Within ωB97X-D3(BJ), the ligand-exchange pathway from WH₂Br₃ + SiH₄ to WH₃Br₂ + SiH₃Br in the gas phase is found to have a ΔS‡(298 K, 1 bar) relative to separated reactants on the doublet surface of -158.5 J/(mol K) and a ZPVE term in the enthalpy barrier for the doublet channel with respect to infinitely separated reactants of 10.2 kJ mol⁻¹.

The band of the C-H stretch of CH2 bonded to C and two Mo (the higher in wavenumber of 2 such; one mode per cell) at the reacting site after the step Et* → CH2=CH2* + H* (earlier: Et is adsorbed alone) on uncovered (110) face of molybdenum (cell area 1.1 nm²) was studied in r2SCAN+rVV10 (remark: not checked against measurements; the product may have lower forms), where its IR intensity per cell with the field normal to the surface equals 1.0 km/mol.

the gas-phase protolysis NiCl2 + HI → NiClI + HCl was studied in ωB97M-V//ωB97X-D3(BJ) (remark: this method missed its lab check on activation energies; the saddle lies below the separated products), where its 298 K activation enthalpy for the triplet channel measured from the separated-reactant asymptote equals -18.8 kJ mol⁻¹.

Rh in place of one Al atom in the top plane of the Al-terminated γ-TiAl(110) surface (indices of the four-atom cell) was studied in rev-vdW-DF2, where its Rh height above the topmost atoms of the clean surface equals -0.26 Å, its displacement Δr of Rh from its nominal lattice site equals 0.26 Å, its shortest Rh–Al distance equals 2.49 Å, its shortest Rh–Ti distance equals 2.65 Å, its QTAIM charge of Rh equals -1.73 e and its maximum displacement of the host atoms equals 0.09 Å.

Within HSE06 on r2SCAN geometries, an In atom (bonded to 5 O; 3.63 Å from the defect) at interstitial H (charge -1; as H on metal; nearest metals In at 1.8 Å, Ga at 2.5 Å, Ga at 2.8 Å, Ga at 2.9 Å and Ga at 3.0 Å) in a-InGaO (In:Ga = 2:1) (remark: such values missed their lab check, which had only other elements; a learned potential made the glass; usually not the lowest form at this charge; includes a lasting rearrangement of the glass) is found to have a ¹¹⁵In NMR quadrupolar coupling parameter C_Q of 217 MHz.

A defect pair of a Hf-for-Si substitution and a F-for-O substitution in alpha-quartz silicon(IV) oxide (M_tot = 0 μ_B at q = +1, M_tot = 1 μ_B at q = 0, metastable state at q = 0) was studied in HISS (remark: it has rearranged away from the named sites; one charge is never the lowest (negative U)), where its mass-weighted atomic displacement between the relaxed +1 and 0 charge states equals 11.47 amu^½ Å and its maximum ionic displacement between the +1 and 0 charge states equals 0.75 Å.

P substituting for Ni at the metastable form of the coincidence interface of Si-terminated NiSi2(111) with N-terminated TiN(111) (substituting on the most open Ni site, one solute atom per 0.88 nm², matched at 7:12 surface cells, rotated by 10.9°, TiN strained by -2.8% and -2.8%) was studied in r2SCAN (remark: not checked against measurements; an idealized interface, with no sites tried inside the TiN; the clean interface may be only metastable), where its E_seg vs. substitutional solute in bulk NiSi₂ (E_seg < 0: segregation favored) equals -2.34 eV.

A Cl atom (bonded to Si, and to W of the surface; one of 2 alike) of intact adsorbed Si(nPr)Cl3 on uncovered (110) face of tungsten (surface concentration Γ = 0.88 nm⁻²) was studied in PBEsol ΔSCF on r2SCAN+rVV10 geometries (remark: not checked against measurements; at best metastable, as a reacted form is lower), where its core-level Cl 2p3/2 binding-energy shift (relative to Cl bonded to Si in gaseous Si(nPr)Cl3, after adding the adsorbate-free surface's work function) equals -0.81 eV.

The reaction GaCH3(g) + H* → GaH(CH3)* (insertion in a surface bond) at a surface N atom on H/AlN(0001̄) (fractional H surface coverage 0.75, slab supercell with 1.00 nm² surface area per side) was studied in RPBE//r2SCAN+rVV10 (remark: not checked against measurements), where its ΔE_ads before reaction (negative if bound) equals -0.43 eV and its product energy referenced to the separated reactants equals -0.61 eV.

Within transition-state theory on RPBE with PBEsol's prefactor, a single Pt adatom at a densely packed step edge of Rh(100) (remark: the same calculation in r2SCAN+rVV10 missed its lab check on barriers; the prefactor is assumed, and may be tenfold off) is found to have a kex,down per path (T = 25 °C) of 1.3e-07 s⁻¹, a kex,down per path (T = 100 °C) of 0.00096 s⁻¹, a kex,down per path (T = 250 °C) of 24 s⁻¹ and a kex,down per path (T = 400 °C) of 6700 s⁻¹.

Within optB88-vdW//rev-vdW-DF2, SiH₃CH₃* → SiH₂CH₃* + H* on Co/Si-terminated CoSi(100) with 3.2 Me-amd per nm² (1.56 nm² cell, Me-amd: N,N'-dimethylacetamidinate) (remark: the same calculation in rev-vdW-DF2 missed its lab check on clean surfaces' barriers; it may split as it lands; the layer has a lower arrangement that the search missed) is found to have a forward activation barrier from the adsorbed reactant of 0.74 eV.

splitting of Ti(CH₃)Cl₃* into TiCl₃* + CH₃* on the mixed silicon/titanium-terminated Ti₅Si₃(0001) surface was studied in optB88-vdW//rev-vdW-DF2 (remark: the same calculation in rev-vdW-DF2 missed its lab check; the program warned about an electronic state; a stray imaginary mode, so a lower structure may lie near; it probably has a faster way to split), where its forward activation barrier from the adsorbed reactant equals 0.24 eV.

Within ωB97X-D3(BJ), the gas-phase protolysis MoCp2Cl2 + HCl → MoCpCl3 + CpH is found to have an entropy change from separated reactants to the triplet-path TS at 298 K and 1 bar of -138.6 J/(mol K) and a zero-point correction to the triplet barrier height measured from the separated reactants of -6.6 kJ mol⁻¹.

A Re-for-Ti substitution in rutile titanium(IV) oxide (charge 0, spin 3/2, about D2h symmetry, nucleus: Ti with 6 O at 1.93 to 1.99 Å, 3.57 Å from the atom with the most spin, mean of 4 alike) was studied in PBEsol on HSE06 geometries (remark: hardly checked against measurements for such a metal; much of the isotropic part may be the PAW potential's error; the orbital term is left out, and may be large), where its isotropic hyperfine parameter a for ⁴⁷Ti equals -0.93 MHz.

Within r2SCAN+rVV10, zincblende Al₀.₇₅Sc₀.₂₅N with 4.17% of the anion sites occupied by P (no applied stress, one SQS realization with cell contents Al₃₆Sc₁₂P₂N₄₆) is found to have an effective coordination number of P of 4.0 and an average bond length of P of 2.263 Å.

the aqueous species Hf(C₂O₄)(OH)(H₂O)₄⁺ (pentagonal bipyramidal, singlet, ligand bound by 2 carboxyl O; ligand, in any protonation state: oxalate) was studied in ωB97M-V/SMD//B3LYP-D4 with no outer waters, where its net atomic charge of hafnium from intrinsic atomic orbitals equals 1.77 e, its net IAO partial charge on the bound oxalate equals -1.31 e, its mean net charge per inner-sphere water molecule in the intrinsic atomic orbital basis equals 0.22 e, its IAO charge on the hydroxide ligand equals -0.34 e and its highest IAO charge on any H atom equals 0.452 e.

Within HSE06, a H interstitial in 2H-molybdenum(IV) telluride is found to have a donor level (0/+1) above Ev of 0.75 eV and a donor level (0/+1) below Ec of 0.46 eV.

Within LAK on r2SCAN geometries, Y-doped cubic SrTiO₃ (Pm-3m) with 6.25% of the Sr sites substituted (1.0×10²¹ cm⁻³) (neutral dopants in a periodic supercell, undoped r2SCAN lattice parameters, without SOC) (remark: not checked against measurements; forms that distort the whole host were lower) is found to have a shift of the valence band maximum on doping, referenced to the host atomic cores of -0.043 eV, a spectral weight retained by the valence band edge of 99 %, a percentage contribution of yttrium to the valence band maximum (VBM) of 0.1 %, a conduction-band shift ΔEc relative to the undoped crystal, aligned at the host cores of 0.061 eV, an unfolded spectral weight of the conduction band minimum of 100 % and a fraction of the conduction band edge state on yttrium of 0.5 %.

Within r2SCAN-D4//rev-vdW-DF2, solid Ca(C9H18N)2(tmeda) (C9H18N has SMILES CC1(C)CCCC(C)(C)[N-]1) (molecular crystal, sp. gr. C2/c, Z(primitive) = 2) (remark: the same calculation in rev-vdW-DF2 missed its lab check on differences between like compounds) is found to have an electronic energy change on sublimation (no vibrational terms) of 138.4 kJ mol⁻¹, a sublimation enthalpy at 298 K, estimated as the static lattice energy magnitude minus 2RT of 133.4 kJ mol⁻¹ and a D4 contribution to ΔE_sub (static) of 91.5 kJ mol⁻¹.

Within LAK on r2SCAN geometries, 4H-SiC (space group P6₃mc) in which Ti replaces 6.25% of the Si atoms (3.0×10²¹ cm⁻³) (ordered array of neutral impurities on quasi-cubic (k) sites, 4 nearest-neighbor C, pure host's r2SCAN lattice, local symmetry 3m, spin-orbit coupling neglected) (remark: not checked against measurements; another form is close in energy, and other methods may prefer it) is found to have a doping-induced shift of the lowest level of the split conduction band edge of -0.172 eV, an unfolding weight of the lowest-energy CBM sublevel of 46 %, a shift with doping of the next-to-lowest level of the split conduction band minimum (CBM) of -0.094 eV, an unfolded spectral weight of the second-lowest component of the split conduction band minimum of 21 %, a ΔE on doping (3rd-lowest sublevel of the split CB edge) of 0.207 eV and a SW of the third-lowest conduction-band-edge sublevel of 15 %.

Within rev-vdW-DF2, the surface step AlCl* + H* → Al* + HCl* on a RuAl(110) surface terminated by both Al and Ru (remark: this method missed its lab check; the path's real top is probably higher; only an estimate, as no saddle converged) is found to have an E_act vs. separately adsorbed reactants of 2.34 eV.

the pre-reaction complex for the gas-phase abstraction reaction HfF₄ + GeH₃ → HfF₃ + GeH₃F (2S+1 = 2) was studied in r2SCAN-D4//ωB97X-D3(BJ) (remark: not checked against measurements; strong spin-orbit coupling is left out), where its ΔH_298 with respect to the isolated reactants equals -16.2 kJ mol⁻¹.

Within harmonic transition-state theory on r2SCAN+rVV10//rev-vdW-DF2, the decomposition of *HCOOH to *HCO and *OH on CH₂CHCHCH₂-modified Ru(0001) (CH₂CHCHCH₂ coverage 2.0 nm⁻²) (surface cell area 1.02 nm²) (remark: the same calculation in rev-vdW-DF2 missed its lab check on clean surfaces' barriers; any barrier to entering the layer is left out) is found to have a log10 of the reactive sticking probability at 300 °C, assuming no blocking by the layer of 0.0.

An Ag-for-Bi substitution in alpha-dibismuth tritelluride (Δμi = 0 for all elements, relative to the elemental phases) was studied in r2SCAN+rVV10 with HSE06 band edges (remark: not checked against measurements), where its defect formation energy at mid-gap equals 0.93 eV and its q minimizing the formation energy E_f(q) at EF = Eg/2 above the VBM equals -2 e.

Li migration by the vacancy mechanism in Nb4N3 in I4/mmm (on Nb's site, paired with a vacancy of Nb) was studied in r2SCAN (remark: not checked against measurements), where its solute–vacancy binding energy (positive = attractive) equals 0.01 eV.

The band of the wag of NH2 bonded to Hf and Si (the lower in wavenumber of 2 such; one mode per cell) at the reacting site after the step N-HfCl2(NH2)* + NH3 → N-HfCl(NH2)2* + HCl (earlier: HfCl4 binds at N-H and loses Cl as HCl, then NH3 replaces the grafted group's Cl with NH2, releasing HCl) on (0001) face of beta-Si₃N₄ carrying 6.0 NH₂ sites and 6.0 NH sites per nm² (cell area 1.5 nm²) was studied in r2SCAN+rVV10 (remark: such values missed their lab check in r2SCAN+rVV10; the product may have lower forms), where its harm. freq. equals 831 cm⁻¹.

Within B3LYP-D4/C-PCM, the second transition state in the aqueous cleavage of the Si-C bond of Si(OH)3-CH2F (a cluster model of a low-k film, as made or after a plasma) by acid hydrolysis with H3O⁺ (3 further explicit waters, etchant at 1 mol/L, associative path; at this point: Si-C breaks and 2 H transfers) is found to have a d(Si–C) for the bond to the leaving group of 2.217 Å and an imaginary frequency (absolute value) of 1258 cm⁻¹.

an O vacancy near the interface of HfO2 on Si(001) (6.5 Å into the amorphous HfO2 from interface 1, the upper (001) face of Si against HfO2) was studied in HSE06 (remark: one site in one model; shallow levels aren't counted; a lower structure may be missing), where its preferred charge state for a Fermi level at the Si valence-band edge equals 2 e and its defect charge state with the Fermi level at the Si conduction band edge equals 1 e.

The reaction O-H* + Hf(NMe2)4 → O-Hf(NMe2)3* + HNMe2 (first ligand exchange) on hydroxylated monoclinic HfO₂(1̄11) surface bearing 2.3 terminal OH, 2.3 bridging OH and 2.3 H₂O per nm² (1.31 nm² supercell) was studied in r2SCAN+rVV10 (remark: this method missed its lab check on barriers; a barrierless path may exist; the path ends above the lowest product, and the step's own rise may be far lower), where its overall energy barrier including desorption (largest rise from any state to a subsequent one) equals 0.58 eV.

An ordered monolayer of the carboxylic acid C7HF5O2 (R-COOH → RCOO* + ½ H2, R = pentafluorophenyl) on clean Ir(111) single-crystal surface (areal density 2.62 nm⁻², 1-molecule supercell) was studied in rev-vdW-DF2 (remark: this kind of calculation missed its lab check; such tilts were far too large), where its polar angle of the tail axis measured from the substrate normal equals 0.0 deg.

Within RPBE on rescaled r2SCAN geometries, a free-standing wire, 1.05 nm across and running along [110], of cubic platinum dialuminide (PtAl₂) in Fm3̄m (21 atoms per unit cell, composition Al₁₄Pt₇) (remark: not checked against measurements; partly reconstructed from the ideal cut) is found to have an energy per atom relative to the bulk crystal at 0 K of 0.499 eV atom⁻¹ and an excess energy normalized by the nominal surface area at 0 K of 1.19 J/m2.

Within r2SCAN, a defect pair of a C substitutional and a C substitutional in diamond cubic elemental silicon (spin magnetic moments of 1 and 0 μB in charge states -1 and -2, respectively) (remark: the pair isn't bound at some charges; such energies were too low in their lab check) is found to have a vertical photoionization energy for electron emission from charge state -2 of 0.12 eV and a classical (Franck-Condon) emission energy for radiative hole capture at charge -2 of 0.65 eV.